Computed values

compound & symmetry & theory & remark & theoretical E_gap [eV] & expt. \\
\hline
AmBO3 & Pnma & DFT-HSE06 & - & 3.4 & - \\
Zr3P2 & Pnma & DFT-r2SCAN & - & 0.0 & - \\
RbRuH2Cl8 & P-1 & r2SCAN+rVV10 & - & 1.1 & - \\
BiInBr6 & C2 & DFT-HSE06 & - & 3.5 & - \\
CsK2WF6 & P2_1/c & DFT-HSE06 & - & 2.7 & - \\
Y5PTe4 & I4/mmm & DFT-HSE06 & - & 0.0 & - \\
AuZr2S4 & Fd-3m & DFT-HSE06 & - & 0.0 & - \\
Y2MnFeCl2 & P3m1 & DFT-HSE06 & - & 0.0 & - \\
Na2MnHfS4 & P2/m & DFT-HSE06 & - & 1.5 & - \\
MnGa2O4 & Imma & DFT-HSE06 & - & 1.4 & - \\
Cs2LiAmI6 & Fm-3m & DFT-HSE06 & - & 1.6 & - \\
Na2Cu2S3 & C2/m & DFT-HSE06 & - & 0.0 & - \\
K2PuO2Cl4 & C2/m & DFT-HSE06 & - & 2.6 & - \\
C4H2CsN3O4 & P2_1/c & r2SCAN+rVV10 & - & 3.7 & - \\
AgGaGeSe4 & I-4 & DFT-HSE06 & - & 2.2 & AgGaGeSe4 (tetragonal): band gap = 2.27 eV \\
LiB2PO6 & C2/c & DFT-r2SCAN & - & 7.7 & - \\
weberite-type Ho3TaO7 & - & DFT-r2SCAN & 4f levels left out & 4.0 & - \\
NaMnZr2F11 & C2/m & DFT-HSE06 & - & 5.6 & - \\
Ba3P6O6N8 & P-3 & DFT-HSE06 & - & 6.0 & - \\
Na2TaNbSe4 & P-6m2 & DFT-HSE06 & - & 0.9 & - \\
In2Ga3P3S3 & Pmm2 & DFT-HSE06 & - & 2.2 & - \\
AuGe13Si17P & P1 & DFT-HSE06 & - & 0.0 & - \\
AgInI4 & I-4 & r2SCAN+rVV10 & - & 2.2 & - \\
YCoRuGa2 & I-4m2 & DFT-r2SCAN & - & 0.0 & - \\